DFT results

Crystal & Space group & Case & Theory & Remark & Result \\
\hline
Os on InGaP2(001) & - & - & DFT (r2SCAN) & - & interfacial energy γ 1.54 J/m^2 \\
monolayer α-In₂Se₃ (tetrahedral In down) in contact with In(101) & - & - & r2SCAN+rVV10 & - & unrelaxed W_sep 0.333 J/m^2; monolayer–substrate separation 3.29 Å; work function Φ of the contact 3.96 eV; vacuum level with the sheet relative to that without it 1.56 eV \\
orthorhombic Ti₂GaGe₃ (titanium gallium germanide) & C222 & (3 1 1) slab & DFT (r2SCAN) & - & surface energy γ 1.36 J/m^2 \\
monolayer WS2 on V(110) & - & - & r2SCAN+rVV10 with HSE06 band edges & this method failed a lab check: a barrier's change between two contacts, against spectra & n-type barrier height 0.851 eV; p-type barrier height 1.22 eV \\
cubic RuAl(110)/cubic La₂O₃(110) & - & - & r2SCAN+rVV10 & - & minimum distance across the interface d_min 1.77 Å; interfacial dipole 2.54 eV \\
InAlAs₂(110)/Yb interface & - & - & DFT (r2SCAN) & - & interfacial energy γ -2.93 J/m^2 \\
Pnnm FeP2(010) on Pnma LaRhO3(110) & - & - & r2SCAN+rVV10 & - & interfacial work of separation 1.84 J/m^2; minimum distance across the interface d_min 1.56 Å; interfacial dipole 1.62 eV \\
SnSe(010) [Cmcm]/hexagonal MoSe₂(0001) & - & - & r2SCAN+rVV10 & - & interfacial work of separation 0.446 J/m^2; minimum distance across the interface d_min 3.47 Å; interfacial dipole -0.225 eV \\